With r²SCAN+rVV10, we obtain for PbYb2S4 (Pnma, orthorhombic) a magnetic moment per atom of 0.12 Bohr magnetons per atom.
Calculations on ordered Mg7In0.5Ga0.5 (P4/mmm, tetragonal) with DFT (r2SCAN) yield a reflectivity for light of wavelength 450 nm of 88 %, a reflectivity for light of wavelength 550 nm of 88 %, a reflectivity for light of wavelength 633 nm of 88 % and a reflectivity for light of wavelength 650 nm of 88 %.
Calculations on SrInAs (P3m1, trigonal) with r²SCAN+rVV10 yield an In NQCC (absolute value) of 223 MHz, a highest NQR transition frequency for In of 37.2 MHz, a Vzz at the As nucleus of -2.73 ×10²¹ V/m², an asymmetry parameter of the electric field gradient at As of 0.00, an As NQCC (absolute value) of 20.6 MHz and a highest NQR transition frequency for As of 10.3 MHz.
With hybrid DFT (HSE06), we obtain for Hf(SeO3)2 (R3, rhombohedral) a calculated energy band gap of 5.23 eV.